crystal; symmetry; system; method; remark; result
gaseous Ta(NtBu)(NEt2)2; -; name: (tert-butylimido)bis(diethylamido)tantalum; G0W0@ωB97X-D3(BJ)//ωB97X-D3(BJ); not checked against measurements; "binding energy of occupied level 13 (counted from the highest, with levels of like energy grouped) 13.4 eV; binding energy of occupied level 14 (counted from the highest, with levels of like energy grouped) 13.5 eV; binding energy of occupied level 15 (counted from the highest, with levels of like energy grouped) 13.8 eV; binding energy of occupied level 16 (counted from the highest, with levels of like energy grouped) 14.0 eV; binding energy of occupied level 17 (counted from the highest, with levels of like energy grouped) 14.5 eV; binding energy of occupied level 18 (counted from the highest, with levels of like energy grouped) 14.7 eV"
a regular Al-O bond near the interface of Al2O3 on Ge(001); -; 0.9 Å into the amorphous Al2O3 from interface 1, the upper (001) face of Ge against Al2O3, total charge 0, reaction: Al-O + HF → Al-F + H-O; HISS; "one path at one site in one model; a route with other bond changes is lower; not checked against measurements"; forward barrier 1.06 eV
Sc–O bond rupture upon OH⁻ attack on the Sc-silicate model compound Sc(OH)₂(H₂O)-OSi(OH)₃ in aqueous media; -; explicit solvation by 3 extra waters, 1 molar etchant, hydrolytic mechanism; ωB97M-V/SMD//B3LYP-D4; "this method missed its lab check; the metal has fewer neighbors than in many solids, so may react far more easily than its film; the metal may hold too few waters; ωB97M-V's barriers on metals are below measured ones; forms with a further bridge, which can be much lower, were left out"; "gas-phase electronic part of the Gibbs energy barrier at 25 °C 48.0 kJ/mol; continuum solvation part of the Gibbs energy barrier at 25 °C -15.7 kJ/mol; zero-point part of the Gibbs energy barrier at 25 °C 1.5 kJ/mol; thermal enthalpy part of the Gibbs energy barrier at 25 °C -4.9 kJ/mol; entropic (-TΔS) part of the Gibbs energy barrier at 25 °C 13.1 kJ/mol"
BiSbTe₃; P2/m; point defect Mo_{Bi}, atomically ordered alloy; r2SCAN+rVV10; -; Bader charge of the Mo atom (defect charge 0) 0.91 e